Calculated properties

Crystal & System & Functional & Remark & Shortest bond from adsorbate H to surface Ru [Å] \\
\hline
H$_2$ on Ru(0001) bearing a (2×2) quarter layer of O at hcp sites & 0.99 intact molecules per nm² & vdW-DF2 & partly dissociated, with a bond stretched by over 18% & 1.94 \\